According to r²SCAN+rVV10, Tl2Sb3Te6 (R-3m) has a degree of current spin polarization (negative when minority-spin dominated) of 0.00 %, an rms group velocity of electrons at the Fermi energy of 3.63 10⁵ m/s, a smallest principal value of the plasma frequency tensor of 2.04 eV, a ρ0λ of 35.7 10⁻¹⁶ Ω m², a ρλ along the best axis of 32.0 10⁻¹⁶ Ω m² and a resistivity times electron mean free path along the axis where the product is largest of 46.2 10⁻¹⁶ Ω m².
At the r2SCAN meta-GGA level, SrRh2B2 (I4/mmm) shows a degree of current spin polarization (negative when minority-spin dominated) of 0.00 %, a smallest principal value of the plasma frequency tensor of 1.78 eV, a largest plasma energy ħω_p along any direction of 2.58 eV, a ρ0λ of 49.2 10⁻¹⁶ Ω m², a ρλ along the best axis of 42.4 10⁻¹⁶ Ω m² and a resistivity times electron mean free path along the axis where the product is largest of 72.5 10⁻¹⁶ Ω m².
According to r2SCAN meta-GGA, NaTc3As2 (C2/m) has a degree of current spin polarization (negative when minority-spin dominated) of 0.00 %, a smallest principal value of the plasma frequency tensor of 1.27 eV, a largest plasma energy ħω_p along any direction of 4.37 eV, a ρ0λ of 19.6 10⁻¹⁶ Ω m², a ρλ along the best axis of 11.1 10⁻¹⁶ Ω m² and a resistivity times electron mean free path along the axis where the product is largest of 99.8 10⁻¹⁶ Ω m².
According to r²SCAN+rVV10, SrIrAs (P213) has a degree of current spin polarization (negative when minority-spin dominated) of 0.00 %, an rms group velocity of electrons at the Fermi energy of 5.32 10⁵ m/s, a smallest principal value of the plasma frequency tensor of 2.59 eV, a ρ0λ of 39.3 10⁻¹⁶ Ω m², a ρλ along the best axis of 39.3 10⁻¹⁶ Ω m² and a resistivity times electron mean free path along the axis where the product is largest of 39.3 10⁻¹⁶ Ω m².
At the r2SCAN meta-GGA level, MnP-type PdSi (Pnma) shows a degree of current spin polarization (negative when minority-spin dominated) of 0.00 %, a smallest principal value of the plasma frequency tensor of 4.98 eV, a largest plasma energy ħω_p along any direction of 6.02 eV, a ρ0λ of 14.0 10⁻¹⁶ Ω m², a ρλ along the best axis of 11.2 10⁻¹⁶ Ω m² and a resistivity times electron mean free path along the axis where the product is largest of 16.8 10⁻¹⁶ Ω m².
According to r²SCAN+rVV10, Ta2CoSi2 (C2/m) has a degree of current spin polarization (negative when minority-spin dominated) of 0.00 %, an rms group velocity of electrons at the Fermi energy of 2.90 10⁵ m/s, a smallest principal value of the plasma frequency tensor of 1.86 eV, a ρ0λ of 37.8 10⁻¹⁶ Ω m², a ρλ along the best axis of 29.1 10⁻¹⁶ Ω m² and a resistivity times electron mean free path along the axis where the product is largest of 45.9 10⁻¹⁶ Ω m².
According to r2SCAN meta-GGA, ZrAs2 (Pnma) has a degree of current spin polarization (negative when minority-spin dominated) of 0.00 %, a smallest principal value of the plasma frequency tensor of 1.14 eV, a largest plasma energy ħω_p along any direction of 2.09 eV, a ρ0λ of 76.5 10⁻¹⁶ Ω m², a ρλ along the best axis of 49.5 10⁻¹⁶ Ω m² and a resistivity times electron mean free path along the axis where the product is largest of 155.7 10⁻¹⁶ Ω m².
At the r2SCAN meta-GGA level, Y4PdZn (F-43m) shows a degree of current spin polarization (negative when minority-spin dominated) of 0.00 %, a smallest principal value of the plasma frequency tensor of 1.51 eV, a largest plasma energy ħω_p along any direction of 1.51 eV, a ρ0λ of 38.4 10⁻¹⁶ Ω m², a ρλ along the best axis of 38.4 10⁻¹⁶ Ω m² and a resistivity times electron mean free path along the axis where the product is largest of 38.4 10⁻¹⁶ Ω m².
At the r²SCAN+rVV10 level, HfZrC2 (P4/mmm) shows a degree of current spin polarization (negative when minority-spin dominated) of 0.00 %, an rms group velocity of electrons at the Fermi energy of 6.56 10⁵ m/s, a smallest principal value of the plasma frequency tensor of 3.23 eV, a ρ0λ of 31.8 10⁻¹⁶ Ω m², a ρλ along the best axis of 29.1 10⁻¹⁶ Ω m² and a resistivity times electron mean free path along the axis where the product is largest of 33.3 10⁻¹⁶ Ω m².
According to r2SCAN meta-GGA, MoNi3 (Pmmn) has a degree of current spin polarization (negative when minority-spin dominated) of 0.00 %, a smallest principal value of the plasma frequency tensor of 2.40 eV, a largest plasma energy ħω_p along any direction of 5.69 eV, a ρ0λ of 10.4 10⁻¹⁶ Ω m², a ρλ along the best axis of 4.8 10⁻¹⁶ Ω m² and a resistivity times electron mean free path along the axis where the product is largest of 28.7 10⁻¹⁶ Ω m².
At the r²SCAN+rVV10 level, rock salt CdTe (Fm-3m) shows a degree of current spin polarization (negative when minority-spin dominated) of 0.00 %, an rms group velocity of electrons at the Fermi energy of 4.79 10⁵ m/s, a smallest principal value of the plasma frequency tensor of 3.27 eV, a ρ0λ of 26.9 10⁻¹⁶ Ω m², a ρλ along the best axis of 26.9 10⁻¹⁶ Ω m² and a resistivity times electron mean free path along the axis where the product is largest of 26.9 10⁻¹⁶ Ω m².
At the r2SCAN meta-GGA level, MgRhP (P-62m) shows a degree of current spin polarization (negative when minority-spin dominated) of 0.00 %, a smallest principal value of the plasma frequency tensor of 1.61 eV, a largest plasma energy ħω_p along any direction of 7.09 eV, a ρ0λ of 20.0 10⁻¹⁶ Ω m², a ρλ along the best axis of 7.7 10⁻¹⁶ Ω m² and a resistivity times electron mean free path along the axis where the product is largest of 100.7 10⁻¹⁶ Ω m².
According to r2SCAN meta-GGA, 2H-CaGe2 has a degree of current spin polarization (negative when minority-spin dominated) of 0.00 %, a smallest principal value of the plasma frequency tensor of 1.42 eV, a largest plasma energy ħω_p along any direction of 1.53 eV, a ρ0λ of 112.1 10⁻¹⁶ Ω m², a ρλ along the best axis of 102.1 10⁻¹⁶ Ω m² and a resistivity times electron mean free path along the axis where the product is largest of 139.4 10⁻¹⁶ Ω m².
According to r2SCAN meta-GGA, LiCa3Ga3 (C2/m) has a degree of current spin polarization (negative when minority-spin dominated) of 0.00 %, a smallest principal value of the plasma frequency tensor of 1.90 eV, a largest plasma energy ħω_p along any direction of 3.16 eV, a ρ0λ of 24.2 10⁻¹⁶ Ω m², a ρλ along the best axis of 19.3 10⁻¹⁶ Ω m² and a resistivity times electron mean free path along the axis where the product is largest of 48.7 10⁻¹⁶ Ω m².
According to r2SCAN meta-GGA, LiSc2Ir (Fm-3m) has a degree of current spin polarization (negative when minority-spin dominated) of 0.00 %, a smallest principal value of the plasma frequency tensor of 4.01 eV, a largest plasma energy ħω_p along any direction of 4.01 eV, a ρ0λ of 13.2 10⁻¹⁶ Ω m², a ρλ along the best axis of 13.2 10⁻¹⁶ Ω m² and a resistivity times electron mean free path along the axis where the product is largest of 13.2 10⁻¹⁶ Ω m².
At the r2SCAN meta-GGA level, Zr2ZnN (P63/mmc) shows a degree of current spin polarization (negative when minority-spin dominated) of 0.00 %, a smallest principal value of the plasma frequency tensor of 2.64 eV, a largest plasma energy ħω_p along any direction of 4.21 eV, a ρ0λ of 17.4 10⁻¹⁶ Ω m², a ρλ along the best axis of 14.1 10⁻¹⁶ Ω m² and a resistivity times electron mean free path along the axis where the product is largest of 32.0 10⁻¹⁶ Ω m².